Calculated properties

crystal & symmetry & method & calculated band gap [eV] \\
\hline
Sr11Os4O24 & I41/a & r2SCAN+rVV10 & 0.14 \\